{"formula": "AgYNa2IBr5", "sg": "P1", "xc": "DFT (PBEsol)", "remark": "doubtful", "mean nearest-neighbour (NN) spacing [Å]": 2.722, "b-axis lattice constant [Å]": 7.300, "unit cell dimension c [Å]": 7.940, "average I nearest-neighbor distance [Å]": 2.709, "average Br nearest-neighbor distance [Å]": 2.679}
{"formula": "Y3MoO6", "sg": "R-3", "xc": "GAM", "mean atomic volume [Å3/atom]": 15}